Simulation summary

## Sn4Au3IrSr2 (space group P-4m2)
DFT-r2SCAN results
Ir NQCC (absolute value): 62.1 MHz
highest zero-field quadrupole resonance frequency of the Ir nuclei: 31.0 MHz

## Zn2GeSiN4 (space group P21)
DFT-r2SCAN results
remark: signs depend on the cell's orientation
optical-phonon contribution to the Pockels tensor element r43: -0.16 pm/V
optical-phonon contribution to the Pockels tensor element r22: 0.42 pm/V
optical-phonon contribution to the Pockels tensor element r61: -0.13 pm/V
optical-phonon contribution to the Pockels tensor element r12: -0.41 pm/V
optical-phonon contribution to the Pockels tensor element r41: -0.01 pm/V
optical-phonon contribution to the Pockels tensor element r63: 0.02 pm/V

## melt-quenched amorphous Ta2O5, cobalt interstitial, mean over sites
DFT-HSE06 results
remark: this method missed its lab check; a learned potential made the glass
vertical trap level above the valence band edge for q = +3 → +2: 2.51 eV
vertical defect level below Ec, charge state +3 to +2: 2.37 eV
vertical trap level above the valence band edge for q = +1 → +2: 2.61 eV
vertical defect level below Ec, charge state +1 to +2: 2.27 eV

## Cs3Mo4O4(PO4)3 (space group P1)
r²SCAN+U results
P a-axis RMS displacement at 298 K: 0.092 angstrom
rms vibrational amplitude of P in the b direction at 298 K: 0.093 angstrom
root-mean-square displacement of phosphorus along the c axis at 298 K: 0.094 angstrom
O a-axis RMS displacement at 298 K: 0.107 angstrom
rms vibrational amplitude of O in the b direction at 298 K: 0.108 angstrom
root-mean-square displacement of oxygen along the c axis at 298 K: 0.108 angstrom

## V2CrFrO7 (space group P2/c)
r²SCAN with spin–orbit coupling results
magnetic anisotropy energy density: 0.027 MJ/m³
magnetocrystalline anisotropy energy: 0.025 meV per magnetic atom

## Pt2RhCo5 (space group I4mm)
r²SCAN with spin–orbit coupling results
Rh orbital moment for magnetization along the c axis: 0.032 μ_B
Pt orbital moment for magnetization along the c axis: 0.101 μ_B
local orbital moment on Rh for spin quantisation along the a axis: 0.055 μ_B
local orbital moment on Pt for spin quantisation along the a axis: 0.099 μ_B

## IrBi2AgO8 (space group Cmmm)
DFT-r2SCAN results
C44: 18.7 GPa

## Ir3PdBa2O12 (space group R-3m)
DFT-r2SCAN results
Ir NQCC (absolute value): 547 MHz
highest zero-field quadrupole resonance frequency of the Ir nuclei: 290 MHz

## Ta3NaN5 (space group Cmcm), n-type carriers
HSE06 with spin–orbit coupling results
thermoelectric power (TEP) at 600 K with doping of 1e+20 per cubic centimetre: 8 μV/K

## SnCrRh2 (space group P4/mmm)
r²SCAN with spin–orbit coupling results
Cr orbital moment for magnetization along the c axis: 0.009 μ_B
local orbital moment on Cr for spin quantisation along the a axis: 0.016 μ_B

## PtMnSc2C (space group P4/mmm)
DFT-r2SCAN results
ΘCW: -839 K

## ZnCoY2C (space group P4/mmm)
DFT-r2SCAN results
remark: The state that began with all its spins parallel has lost its moments, and lies 50 meV per spin above this order in r2SCAN, which is far less than parallel spins do in the model. So its spins don't follow the model, and none of these values can be relied on
ΘCW: -309 K